Calculated properties

## LiGeNO [No. 59]
GGA-PBEsol results
Debye temperature derived from elastic moduli: 740.2 K

## AuCuSe [No. 63], constrained to the AuCuS lattice
GGA-PBEsol results
DOS within ~0.2 eV of E$_F$: 0.126 states/eV per atom

## AuCuBi$_2$O$_2$S$_2$ [No. 115]
HSE06+D3(BJ) results
computed E$_g$: 1.15 eV

## C$_6$H$_{16}$I$_2$N$_2$Pd [No. 15], at 1 GPa
r2SCAN-L results
computed direct band gap: 1.743 eV

## Ti$_2$IrCo [No. 166]
GGA-PBEsol results
formation energy from the elements: -0.66 eV atom⁻¹

## InGa$_4$P$_2$As$_3$ [No. 44], biaxial ε$_∥$ = -3%, (001) plane
r2SCAN+rVV10 results
computed direct band gap: 1.102 eV

## Lu$_2$O$_3$ [No. 63], biaxial ε$_∥$ = -3%, (010) plane
TASK results
median photon energy hν for optical transitions: 11.12 eV

## Al$_3$Ga$_3$S$_6$TeSe$_2$ [No. 8], biaxial ε$_∥$ = +2%, (001) plane
PET-OMAD-S (machine-learned potential) results
total energy per atom referenced to zero strain: 4.044 meV per atom
mean in-plane stress σ$_∥$ (positive = tensile): 1.367 GPa